Crystal	Symmetry	Method	Remark	Result
triclinic Rb3Co3F14	P-1	r2SCAN+U	-	calculated least direct gap 2.20 eV
scheelite hafnium germanate	-	HSE06 hybrid DFT	-	calculated least direct gap 6.40 eV; calculated band gap with spin-orbit coupling 6.22 eV; density 8.46 g/cm³; energy above competing phases -17 meV/atom
monoclinic LiBeN	P21/c	r2SCANh	-	calculated least direct gap 4.19 eV; density 1.99 g/cm³; energy above competing phases -85 meV/atom
cubic Cs2AgScF6	Fm-3m	HSE06 hybrid DFT	-	calculated least direct gap 5.97 eV
trigonal Rb2HfBr6	P-3m1	HSE06 hybrid DFT	-	calculated least direct gap 4.26 eV
monoclinic CoMnO2(OH)2	Pm	r2SCAN meta-GGA	-	calculated least direct gap 0.79 eV
RbLa2I5	I4/mcm	HSE06 hybrid DFT	-	calculated least direct gap 0.80 eV
orthorhombic Cs3Al2H5	Cmmm	HSE06 hybrid DFT	-	calculated least direct gap 0.87 eV; density 2.86 g/cm³; energy above competing phases 43 meV/atom
hexagonal Cs2AlF5 (cesium pentafluoroaluminate)	P-6m2	r2SCAN meta-GGA	-	calculated least direct gap 5.76 eV
tetragonal K2Ti2O5 (potassium dititanate)	P4/nmm	HSE06 hybrid DFT	-	calculated least direct gap 4.73 eV
Al3CrO6	P-1	r2SCAN+U	-	calculated least direct gap 4.04 eV
Pr2O3	Ia-3	HSE06 hybrid DFT	4f levels left out	calculated least direct gap 5.09 eV
double perovskite K2LiScF6	-	HSE06 hybrid DFT	-	calculated least direct gap 9.48 eV
trigonal Hg2WS2	P3m1	r2SCAN+rVV10	-	calculated least direct gap 0.43 eV
orthorhombic AsI3 (arsenic triiodide)	Fdd2	r2SCAN+D4	-	calculated least direct gap 2.34 eV
triclinic FeZrF6	P-1	r2SCAN+U	-	calculated least direct gap 3.25 eV